Mg6S4TeSe in P3
functional: PBEsol
modulus of rigidity (Hill average): 15.75 GPa
VRH Young's modulus: 42.89 GPa
largest normal-mode wavenumber at the simulation cell's Brillouin-zone center: 351.8 cm⁻¹
mixing enthalpy with respect to P31m Mg3S2Se and P31m Mg3S2Te: -1.150 meV per atom

Sn3SSe5 in Cm
functional: PBEsol+D3
remark: doubtful
hole effective mass mh* harmonically averaged over directions: 0.916 m₀